First-principles data

Within r²SCAN, the (11-20) surface of trigonal intermetallic Hf2Ru5OsAl4 (space group P-3m1) (remark: on (11−20), next to Al, Hf, Os and Ru) is found to have an energy of N2's fragments side by side in r2SCAN of -1.53 eV.

The (101) surface of tetragonal intermetallic Hf2Ni2Sn (space group P42/mnm) was studied in r²SCAN (remark: on (101), next to Hf, Ni and Sn), where its energy of N2's fragments side by side in r2SCAN equals -2.79 eV.

Within r²SCAN, the (011) surface of ScTiCo2Si2 (space group Pmn21) (remark: on the Sc2Si side of (011), next to Co, Sc and Si) is found to have an energy of N2's fragments side by side in r2SCAN of -1.07 eV.

Within r²SCAN, the (001) surface of orthorhombic intermetallic Pr2Os3 (space group Immm) (remark: on (001), next to Os and Pr) is found to have an energy of N2's fragments side by side in r2SCAN of -1.45 eV.